{"formula": "Na₂TiO₃ (001)", "sg": "C2/c", "case": "7.5 Å slab", "xc": "hybrid DFT (HSE06)", "ionization potential [eV]": 6.03}
{"formula": "In2Ga2P3Sb", "sg": "Pm", "case": "Se substituting for Sb, 1 in 4", "xc": "DFT (r2SCAN)", "remark": "doubtful", "substitution energy [eV]": -1.21}
{"formula": "Zn2SiO4-V", "sg": "Imma", "case": "Co substituting for Si, 1 in 4", "xc": "DFT (r2SCAN)", "calculated widest gap near the Fermi level [eV]": 0.928, "calculated gap between filled and empty levels [eV]": 0.512, "expt.": "undoped Zn2SiO4 (willemite, R-3): band gap 5.4 eV"}
{"formula": "HfSnSe4", "sg": "P21/m", "case": "sheet, 1 layer", "xc": "rev-vdW-DF2", "calculated band gap [eV]": 0.56}
{"formula": "Sc₃Co₂Si₄", "sg": "C2/m", "xc": "vdW-DF3-opt2", "density of states within about 0.2 eV of the Fermi level [states/eV per atom]": 0.611}
{"formula": "GaAl₆As₆Sb", "sg": "R3m", "case": "neutral aluminum vacancy (site 5 of 6), 42-site supercell", "xc": "DFT (r2SCAN)", "remark": "doubtful: the moment doesn't fit the electron count, so bands are partly filled on this k-mesh", "net spin moment of the cell [μB]": 2.11, "largest spin moment on one atom [μB]": 0.304}
{"formula": "SrPb2SnO", "sg": "P4/mmm", "xc": "SevenNet-l3i5 (machine-learned potential)", "shear modulus (Hill average) [GPa]": 13.79, "Young's modulus (Hill average) [GPa]": 37.71, "highest zone-centre vibration of the computed cell [cm⁻¹]": 320.0, "Poisson's ratio (Hill average)": 0.367, "longitudinal speed of sound in a polycrystal [km/s]": 2.888, "transverse speed of sound in a polycrystal [km/s]": 1.324}
{"formula": "orthorhombic ZnSiN₂", "sg": "Pna2₁", "case": "substitutional gold impurity at the silicon site, 1 in every 8 substituted", "xc": "M05", "calculated gap between filled and empty levels [eV]": 2.381, "net spin moment of the cell [μB]": 3, "largest spin moment on one atom [μB]": 0.916}
{"formula": "Sc₂CuSe", "sg": "P2₁/m", "case": "substitutional sulfur impurity at the selenium site, 1 in every 8 substituted", "xc": "BEEF-vdW", "density of states within about 0.4 eV of the Fermi level [states/eV per atom]": 0.748}
{"formula": "Mg₃Zn₂Sn (110)", "sg": "P4/mmm", "case": "4.7 Å slab", "xc": "DFT (PBEsol)", "remark": "doubtful", "work function [eV]": 3.82}
{"formula": "ZnP₂ (010)", "sg": "Pna2₁", "case": "10.2 Å slab", "xc": "DFT (r2SCAN)", "mean distance to the nearest neighbour [Å]": 2.227, "distance between the film's outermost nuclei [Å]": 8.997, "shortest distance between two atoms [Å]": 2.084}
{"formula": "Sc₅RuAl₄", "sg": "P4/mmm", "xc": "optPBE-vdW", "remark": "doubtful: it includes the strain energy of another functional's geometry", "formation energy [eV per atom]": -0.53}
{"formula": "Rh3NiAl2", "sg": "P4/mmm", "xc": "SevenNet-0 (machine-learned potential)", "volume [Å³ per atom]": 13.4}
{"formula": "Hf2NbSe3Te3", "sg": "P1", "xc": "rVV10", "density of states within about 0.4 eV of the Fermi level [states/eV per atom]": 0.472}
{"formula": "CsNa₂Bi", "sg": "P3̄m1", "xc": "DFT (r2SCAN)", "formation energy [eV per atom]": -0.51}
{"formula": "CuMoO4-III", "sg": "P-1", "xc": "hybrid DFT (HSE06)", "remark": "not the ground state", "calculated widest gap near the Fermi level [eV]": 2.722, "calculated gap between filled and empty levels [eV]": 2.722, "largest spin moment on one atom [μB]": 0.769}
{"formula": "ordered Hf₀.₆Zr₀.₄Se₂", "case": "neutral hafnium-on-zirconium antisite in a sheet, 30-site supercell", "xc": "DFT (PBEsol)", "calculated widest gap near the Fermi level [eV]": 0.366, "calculated gap between filled and empty levels [eV]": 0.366}
{"formula": "La2NSeF", "sg": "C2/m", "case": "(010) surface, 8.1 Å film", "xc": "DFT (r2SCAN)", "surface energy [J/m²]": 0.84}
{"formula": "Mg₄As₃", "sg": "I4̄3d", "xc": "DFT (LDA)", "density of states within about 0.4 eV of the Fermi level [states/eV per atom]": 0.498}
{"formula": "TaNb₂Ru₃GeSi₂", "sg": "Amm2", "xc": "optB88-vdW", "remark": "doubtful: it includes the strain energy of another functional's geometry", "formation energy [eV per atom]": -0.47}
{"formula": "MgCd₃STe₃", "sg": "R3m", "xc": "DFT (PBEsol)", "mean electron effective mass [electron masses]": 0.10}
{"formula": "KPrTe₄ (100)", "sg": "P4/nbm", "case": "10.2 Å slab", "xc": "DFT (PBEsol)", "work function [eV]": 4.30}
{"formula": "TaNbWSi₆", "sg": "Fmm2", "case": "neutral tungsten-on-silicon antisite (next to 1 Nb, 5 Si, 3 Ta and 1 W), 27-site supercell", "xc": "DFT (PBEsol)", "density of states within about 0.4 eV of the Fermi level [states/eV per atom]": 0.317}
{"formula": "Mg₃Cd₄S₆Se", "sg": "Cm", "case": "substitutional gallium impurity at the cadmium site (site 1 of 4), 1 in every 8 substituted", "xc": "DFT (LDA)", "remark": "doubtful: it includes the strain energy of another functional's geometry", "substitution energy [eV]": 0.85}